Crystal  Space group  System  Functional  Remark  Result  measured
Al2 Ta1  Fm-3m  -  GGA-PBE  doubtful  density of states within about 0.2 eV of the Fermi energy 1.068 states/eV per atom  -
In4TeSeS2  -  sheet  GGA-PBEsol  doubtful  electron affinity (EA) 4.4 eV  -
S3 Se1 Sn1 Zr1  P3m1  pressurized to 6 GPa  PBE+D3(BJ)  -  theoretical direct band gap 1.174 eV  -
Se1 Sn3 Te2  P-3m1  -1.2% (0001) biaxial strain  PET-OMAD-S (machine-learned potential)  -  V/N 29 Å3/atom  -
SrCaGa2H2F8  I4/mmm  +2% biaxial strain in the (100) plane, other dimensions held  GGA-PBEsol  -  direction-averaged hole mass m_h (harmonic mean) 7.672 m_e; mean in-plane stress σ_∥ (positive = tensile) 3.326 GPa  -
Ta2Nb3C5  Immm  -1.5% uniaxial strain along [100]  revPBE  -  density of states within about 0.2 eV of the Fermi energy 0.337 states/eV per atom; energy difference ΔE with respect to the unstrained lattice 3.996 meV atom⁻¹; uniaxial tensile stress (negative in compression) -7.617 GPa  -
S1 Se1 W1  P-6m2  -2.25% [11-20] uniaxial strain  GGA-PBE  -  direction-averaged hole mass m_h (harmonic mean) 0.845 m_e  -
Al2 Ga1 In1 O6  Pm  -  GGA-PBEsol  -  V/N 14 Å3/atom  -
Ca1 Cs4 F12 Mn3  R-3m  -  r²SCAN  -  maximum local spin moment 4.610 μ_B  -
Au1 Ge1 Li2  F-43m  pressurized to 1.5 GPa  r²SCAN  -  density of states within about 0.2 eV of the Fermi energy 0.244 states/eV per atom; Fermi velocity averaged over the Fermi surface 10.17 10⁵ m/s  -
Ge  I4/mmm  -  PBE0  doubtful: the run may have ended in a false, metastable or unconverged electronic or spin state  theoretical bandgap 0.0 eV  -
Ba2 O6 Pb1 Ru1  P4/mmm  -  GGA-PBEsol  -  density of states within about 0.2 eV of the Fermi energy 0.215 states/eV per atom; spin polarisation near the Fermi level -41.97 %; maximum local spin moment 1.843 μ_B  -
Hf1 Ni4 Sn1  F-43m  -  r²SCAN  -  density of states within about 0.2 eV of the Fermi energy 0.794 states/eV per atom  -
Ga1 Mn3 N1  Pm-3m  AFM, alternating (111) planes  GGA-PBE  -  density of states within about 0.4 eV of the Fermi energy 0.751 states/eV per atom; maximum local spin moment 1.713 μ_B; total energy relative to the ferromagnetically initialized calculation -30.55 meV per Mn atom  Ga1 Mn3 N1 (cubic, Pm-3m): ordered moment 2.34 μB (for Mn, 4.2 K)
Cu1 S3 Se1 W1  P3m1  pressurized to 3 GPa  rev-vdW-DF2  -  length of lattice vector a 3.229 Å; c-axis lattice parameter 11.28 Å; crystal density 6.887 g/cm^3; average nearest-neighbour interatomic distance 2.384 Å; average distance from the Cu site to its 6 nearest neighbors 2.373 Å  -
Cl4 Li1 Na3  P-43m  -  GGA-PBE  -  V/N 28 Å3/atom  -